amorphous InGaZnO4 surface with 6.9 OH groups per square nanometer, reaction O-H* + InCp → O-In* + CpH (first ligand exchange), 1.16 nm² cell; rev-vdW-DF2//r2SCAN+rVV10 (remark: r2SCAN+rVV10 missed its lab check on barriers; a higher saddle may lie on the way; one patch of a glass that a learned potential made); activation barrier (from the adsorbed state): 0.57 eV; transition-state energy (relative to the separated reactants): -0.21 eV; reverse barrier (from the adsorbed products): 0.52 eV; overall barrier (largest rise from any state to a later one, desorption included): 0.57 eV
wurtzite Al0.67Sc0.33N(0001) film sandwiched between two Mo(110) electrodes under short-circuit boundary conditions, 8 cation planes thick, ordered alloy with zigzag chains of the rarer cation, bcc Mo strained to fit the film, single domain, with 1/3 O added for each outermost cation at its top interface, polarized away from the top interface; PBEsol on r2SCAN+rVV10 geometries (remark: not checked against measurements; an interface reacted); shift of the top interface's electron barrier from the stoichiometric interface's: 0.31 eV
antipolar orthorhombic Pbca Hf0.5Zr0.5O2, clamped to the polar phase's (101) plane at +3% biaxial strain, in its own lowest orientation, one quasi-random Hf16Zr16O64 cell; PBEsol (remark: not checked against measurements); shortest edge of the pseudocubic cell: 5.099 Å; middle edge of the pseudocubic cell: 5.144 Å; longest edge of the pseudocubic cell: 5.185 Å
perovskite SrZrO3:La,Na (1 La_Sr + 1 Na_Sr per 8 f.u.), lowest arrangement found, stress-free, space group Pm, pseudocubic axes a ≤ b ≤ c; PBEsol (remark: the same calculation in r2SCAN+rVV10 missed its lab check; the cell is polar, so this may be a frozen ferroelectric's response); soft-mode frequency along a: 136 cm-1; soft-mode frequency along b: 210 cm-1; soft-mode frequency along c: 81 cm-1; soft-mode share of the ionic permittivity along a: 0.11; soft-mode share of the ionic permittivity along b: 0.15; soft-mode share of the ionic permittivity along c: 0.13
TiC in Fm-3m, Rh substituting for Ti (Rh(Ti)), rich limits set by the pure elements or spontaneous vacancies, ignoring other compounds; PBEsol on r2SCAN geometries (remark: not checked against measurements); solution energy (Ti-rich, Rh from bulk Rh): 2.50 eV; solution energy (C-rich, Rh from bulk Rh): 1.84 eV
gaseous Fe(CO)2(NO)2, name: dicarbonyldinitrosyliron; binary-encounter-Bethe (BEB) theory on Hartree-Fock orbitals with an ωB97M-V threshold (remark: not checked against measurements; its ionization threshold is unsure; spin-contaminated); total electron-impact ionization cross section at 70 eV: 11.9 Å²; total electron-impact ionization cross section at 100 eV: 12.6 Å²; total electron-impact ionization cross section at 200 eV: 11.4 Å²; total electron-impact ionization cross section at 500 eV: 7.43 Å²; total electron-impact ionization cross section at 1000 eV: 4.72 Å²
amorphous In-Ga-O with In:Ga = 1:5, O atom (neighbours Ga at 1.82 Å (which has 3 O), Ga at 1.88 Å (4 O), Ga at 2.00 Å (5 O); 1.69 Å from the defect) at an O vacancy holding one H (charge 0; as H on metal; the missing O was bonded to 3 Ga; nearest metals Ga at 1.9 Å, Ga at 1.9 Å, Ga at 2.5 Å, Ga at 3.3 Å and Ga at 3.5 Å); r²SCAN (remark: a learned potential made the glass; this form is never the stable one in HSE06); net s spin on the atom (in its PAW sphere): 0.008 electrons; net p spin on the atom (in its PAW sphere): 0.079 electrons
3C-GaP, Au substituting for Ga (Au(Ga)), charge -2, atom: Ga with 4 P at 2.31 to 2.38 Å, 3.8 Å from the defect; HSE06 ΔSCF on r2SCAN geometries (remark: such values missed their lab check, which had only other elements; one k-point can split like atoms by about 0.3 eV); core-level Ga 2p binding-energy shift (relative to the perfect crystal): -0.71 eV
SiO2/4H-SiC(11-20) stack, Si atom (bonded to 3 O at 1.61 to 1.65 Å and 1 C at 1.82 Å; 1.3 Å from the defect's centre; 0.4 Å into the amorphous SiO2 from the interface) at a Si vacancy (charge -2; 0.7 Å into the 4H-SiC from the interface) in a stack; PBEsol ΔSCF on HSE06 geometries (remark: atoms' shifts narrowly missed their lab check; one small model of the interface; atoms move off their sites; not converged with the cell's size; the frozen core made Si's shifts 12% too large in test molecules; includes this model's interface dipole); core-level Si 2p binding-energy shift (relative to the mean line inside the 4H-SiC without the defect): 0.42 eV; initial-state part of the Si 2p shift (relative to the mean line inside the 4H-SiC without the defect): -0.42 eV; final-state (screening) part of the Si 2p shift (relative to the mean line inside the 4H-SiC without the defect): 0.84 eV
CH3CH2I on I/Mo(110) at an I precoverage of 5.3 atoms/nm², 1.12 nm² cell; optB88-vdW//rev-vdW-DF2 (remark: the same calculation in rev-vdW-DF2 missed its lab check on clean surfaces); adsorption energy (negative if bound): -0.77 eV; change in adsorption energy from the clean surface (positive if weaker): 0.64 eV
the reaction CH3CH(CH3)OH* → CH3CH(CH3)O* + H* on Rh(111) precovered with 1.9 (MeCp) per nm², 1.57 nm² cell; rev-vdW-DF2; O-H distance in the transition state (breaking bond): 1.53 Å; magnitude of the transition state's imaginary frequency (rigid slab): 466 cm-1; net Bader charge on the adsorbate in the transition state: -0.33 e; zero-point correction to the forward barrier: -0.22 eV
AgCl (bulk) in Fm-3m, etch reaction AgCl(s) + TMEDA(g) → AgCl(TMEDA)(g) (TMEDA = tetramethylethylenediamine); rev-vdW-DF2//r2SCAN+rVV10 (remark: only r2SCAN+rVV10 has a lab check's verdict); overall reaction energy per atom removed: 0.47 eV
gas-phase ligand exchange Ir(acac)3 + AlH3 → IrH(acac)2 + AlH2(acac), acac: acetylacetonate; PW6B95-D3(BJ)//ωB97X-D3(BJ) (remark: not checked against measurements; part of the path wasn't followed, so the barrier may be higher; a far lower saddle may exist); activation enthalpy at 298 K (from separated reactants, singlet path): -56.8 kJ/mol
Si_Ti substitutional defect at the Σ5 (310)[001] STGB in B1-type TiN, one solute atom per 0.57 nm²; RPBE (remark: not checked against measurements); Rice-Wang change in the work of separation per solute atom (negative if embrittling) (solute left where the cleavage finds it): -0.06 eV
ordered Ga0.25Al0.75P in P-43m, C interstitial (C(i)), an ordered alloy, in the growth that favours it most, with chemical potentials relative to the elements of 0 eV for C; r2SCAN with HSE06 band edges (remark: a lower state may be missing; the defect may not keep this charge in a larger cell; an unsure finite-size correction; not checked against measurements); formation energy with Fermi level at valence band top (charge +4): 4.11 eV
the reaction Al(N(CH3)2)2Cl* → Al(N(CH3)2)2* + Cl* on Al/Ru-terminated RuAl(110); r2SCAN+rVV10//rev-vdW-DF2 (remark: the same calculation in rev-vdW-DF2 missed its lab check; the slab's lower magnetic state isn't used; the top lies below the separated reactants or products); activation barrier from the adsorbed reactant: 0.42 eV; energy of the transition state relative to the gas-phase reactant: -2.90 eV
diamond cubic Si, Se–H complex (Se(Si)–H(i)), charge 0, spin 1/2, about C3v symmetry, nucleus: Si with 4 Si at 2.35 to 2.36 Å, 3.76 Å from the atom with the most spin, mean of 6 alike; r2SCAN on HSE06 geometries (remark: the cell is far too small for this state; the isotropic part lacks core polarization); isotropic ²⁹Si hyperfine coupling a: -20.3 MHz; axial ²⁹Si hyperfine coupling b (A∥ = a + 2b): -1.03 MHz
amorphous Al2O3 on amorphous SiO2, O vacancy with added 2 H (charge 0; 2.2 Å into the amorphous Al2O3 from the interface; nearest its centre are H at 1.2 Å, Al at 1.7 Å and O at 1.8 Å) in a stack; PBEsol on HSE06 geometries (remark: atoms' shifts narrowly missed their lab check; one small model of the interface); initial-state Al 2p binding-energy shift caused by the defect (one atom 3.0 Å from the defect's centre): 0.10 eV; initial-state O 1s binding-energy shift caused by the defect (one atom 3.0 Å from the defect's centre): -0.03 eV; initial-state O 1s binding-energy shift caused by the defect (one atom 3.3 Å from the defect's centre): 0.26 eV; initial-state Si 2p binding-energy shift caused by the defect (one atom 3.3 Å from the defect's centre): 0.29 eV; initial-state O 1s binding-energy shift caused by the defect (one atom 3.4 Å from the defect's centre, the lower in value of 2 sorts there): -0.67 eV; initial-state O 1s binding-energy shift caused by the defect (one atom 3.4 Å from the defect's centre, the higher in value of 2 sorts there): 0.26 eV
corundum (Al2O3), Mg–Mg complex (Mg(Al)–Mg(Al)), charge -1, spin 1/2, about C1 symmetry, nucleus: O with 4 Al at 1.87 to 2.02 Å, 2.51 Å from the atom with the most spin; PBEsol on HSE06 geometries (remark: the sign means little, as η is near 1); quadrupole coupling eQVzz/h of ¹⁷O: -0.93 MHz
unpassivated clean InAs(110) surface, reaction SbH3(g) → SbH2* + H* (dissociative adsorption; SbH2 goes to the In atom and H to the As atom) at two bonded surface atoms (bare In and bare As), 1.57 nm² cell; HSE06-D3(BJ)//r2SCAN+rVV10 (remark: r2SCAN+rVV10 missed its lab check on barriers); activation barrier (from the adsorbed state): 1.09 eV; transition-state energy (relative to the separated reactants): 0.28 eV; reverse barrier: 1.08 eV
amorphous In-Ga-Zn oxide (In:Ga:Zn = 1:4:1), O atom (bonded to 3 Ga; 3.00 Å from the defect) at an O vacancy (charge +2; the missing O was bonded to 2 In and 1 Ga; nearest metals In at 2.3 Å, Ga at 2.7 Å, In at 2.8 Å, Ga at 3.1 Å and Ga at 3.3 Å); HSE06 on r2SCAN geometries (remark: such values missed their lab check; a learned potential made the glass); quadrupole coupling C_Q of ¹⁷O: 6.32 MHz
interstitial O near the a-ZrO2/a-Al2O3 interface, 1.5 Å into the amorphous Al2O3 from interface 1, bonded to 1 Al + 3 Zr at charge +2, bonded to 3 Al + 1 Zr at charge -2; TASK (remark: one site in one model; the glass itself may hold the carrier; includes a wider rearrangement of the stack; not converged with the cell's size; the same calculation in HSE06 missed its lab check); transition level above valence band of amorphous ZrO2 (0/-2): 0.60 eV
amorphous WO3, reaction W-O + NH3 → W-NH2 + H-O of one molecule with one W-O bond, at one 1.83 Å bond picked for a low product, with the attacked W bonded to 6 O, and the leaving O to 2 W at an angle of 112° to the bond; r2SCAN+rVV10 (remark: not checked against measurements; a learned potential made the glass; other bonds change too; its cells are open ones, with large voids; the search is unsure in glasses with a metal); energy of the molecule beside the bond before it reacts (relative to the free gas and the empty glass): -1.57 eV
reaction Ru(hfac)2(CO)2* + O* → Ru(hfac)2(CO)* + CO2* on Ru(0001) precovered with 5.0 O per nm², 1.59 nm² cell, hfac: hexafluoroacetylacetonate; optB88-vdW//rev-vdW-DF2 (remark: the same calculation in rev-vdW-DF2 missed its lab check on clean surfaces' barriers; the barrier may be too high, as the path starts above the reactants' lowest state; a lower path, on which other bonds change too, may exist; the clean surface's cell may differ in width); energy of the transition state less that on the clean surface, both relative to the gas: 1.64 eV
the aqueous cleavage of the Hf-N bond of Hf(OH)3-NHHf(OH)3 (a cluster model of the oxidised surface of a nitride of Hf) by HF2⁻, 3 further explicit waters, etchant at 1 mol/L, a path on which the metal first binds the new group; r2SCAN-D4/SMD//B3LYP-D4 (remark: this method missed its lab check; no saddle was found, so a constrained structure stands in for it; includes the metal's uptake of water; the metal may hold too few waters; forms with a further bridge, which can be much lower, were left out); Gibbs energy of the third transition state relative to the separated reactants (Hf-N breaks, 25 °C): -176.9 kJ/mol
nitrogen substituting for oxygen near the interface of amorphous SiO2 on amorphous InGaZnO4, 3.0 Å into the amorphous InGaZnO4 from interface 1; r²SCAN (remark: one site in one model; one charge is only metastable; the glass itself may hold the carrier; includes a wider rearrangement of the stack; an unsure charge correction; the same calculation in HSE06 missed its lab check); transition level above valence band of amorphous InGaZnO4 (+5/+4): 2.32 eV
polar o-Hf0.5Zr0.5O2 with 3.12% of the cations replaced by Be and 1.56% of the O sites left vacant as compensation, (001) film at -2% biaxial strain, one quasi-random Zr16Hf15BeO63 cell, uniform polarization reversal with the polar and spacer layers swapping roles; LDA (remark: the same calculation in r2SCAN+rVV10 missed its lab check; real films switch at far lower fields); intrinsic coercive field from the path's steepest slope (forward): 10.1 MV/cm; intrinsic coercive field from the path's steepest slope (backward): 10.0 MV/cm
Ta4N3 in I4/mmm, vanadium substituting for Ta, vacancy-ordered rock-salt structure, the lowest of the inequivalent sites; RPBE on r2SCAN geometries; magnetic moment of V: 0.28 μB
amorphous In-Ga-O with In:Ga = 2:1, Ga atom (bonded to 4 O; 2.47 Å from the defect) at an O vacancy (charge +2; the missing O was bonded to 3 In and 1 Ga; nearest metals In at 2.4 Å, Ga at 2.5 Å, In at 2.5 Å, In at 2.6 Å and Ga at 3.3 Å); LAK on r2SCAN geometries (remark: such values missed their lab check; a learned potential made the glass; includes a lasting rearrangement of the glass; the sign means little, as η is near 1); quadrupole coupling C_Q of ⁷¹Ga: 14.8 MHz
one Ar atom on free-standing monolayer 1H-WS2 with a vacancy of one W and three of its S neighbours (cut from the upper face), in its physisorption well on the upper side; r2SCAN+rVV10 (remark: the defect has reconstructed, with an atom moved to another site); net spin moment: 0.00 μB
amorphous Ga-Zn-O with Ga:Zn = 2:1, O atom (bonded to 3 Ga and 1 Zn; 2.90 Å from the defect) at an O vacancy holding two H (charge +2; as one H on metal and a hydroxyl; the missing O was bonded to 2 Ga and 1 Zn; nearest metals Ga at 1.7 Å, Zn at 2.0 Å, Ga at 2.5 Å, Zn at 2.9 Å and Ga at 3.1 Å); HSE06 on r2SCAN geometries (remark: such values missed their lab check; a learned potential made the glass; includes a lasting rearrangement of the glass); quadrupole coupling C_Q of ¹⁷O: -3.76 MHz
β-Si3N4(10-10) with 4.5 NH2 and 4.5 NH per nm², etch step (*N)2SiF2 + HF(g) + H2O(g) → (*N)SiF3 + *NH + H2O(g) (HF breaking the Si-N back bond, with H2O as the proton's relay; once the site has reacted with 1 HF), 1.32 nm² cell; RPBE//r2SCAN+rVV10 (remark: not checked against measurements); co-adsorption energy of both molecules before reaction (negative if bound): -0.66 eV; reaction energy (from the separated reactants to the separated products): -0.68 eV; reaction energy (from the separated reactants to the adsorbed products, before desorption): -0.94 eV; desorption energy of the gaseous product: 0.26 eV